Computed values

At the r2SCAN level, Zr2CN (P4/mmm, No. 123) ((100) biaxial strain, ε = +3%) (remark: without LO-TO splitting) shows a highest zone-center phonon of 494 cm-1. At the PET-MAD-S 1.6 (machine-learned potential) level, TiNb2TaC4 (P2/m, No. 10) (remark: without LO-TO splitting) shows a highest zone-center phonon of 655 cm-1.